First-principles data

CaLaMnNbO6 [Pc] by r2SCAN+U (remark: without scattering by spins) → BTE-calculated LTC along the a axis at 300 K using r2SCAN+U 2.39 W/m·K, lattice thermal conductivity along the b axis at 300 K (BTE, r2SCAN+U) 2.10 W/m·K, r²SCAN+U Boltzmann transport lattice thermal conductivity κ_lat along [001] at 300 K 2.40 W/m·K, maximum directional κL at 300 K from the r2SCAN+U phonon Boltzmann transport equation 2.50 W/m·K, r2SCAN+U BTE mean phonon thermal conductivity at 300 K neglecting phonon-isotope scattering 2.32 W/m·K
AgPtPS2 [Cmc21] by HSE06+D3 → computed min. direct gap 1.44 eV, density ρ 7.53 g/cm3, energy above the convex hull of competing phases 18 meV per atom
LaAgZnAs2 [P2/m], (001) surface by r2SCAN+rVV10 → E_surf 0.70 J/m^2
ZnBe3Se4 (zinc beryllium selenide) [I-42m] by r2SCAN meta-GGA → shear modulus of elasticity 48 GPa, modulus of elasticity 119 GPa
Ba3Au4Sn4 intermetallic [Immm] by r2SCAN meta-GGA → computed VBM–CBM gap 0.00 eV
La4CO3 [Cmmm] by r2SCAN meta-GGA → bulk modulus K 123 GPa
SrGa2S4 [Cccm] by r2SCAN+rVV10 → total magnetic moment per atom 0.00 Bohr magnetons per atom
Bi16O25 (bismuth oxide) [I-42m] by r2SCAN with the gap of HSE06, with independent particles → Im(ñ) of the film at 365 nm 0.25, index of refraction of the film at 365 nm 2.76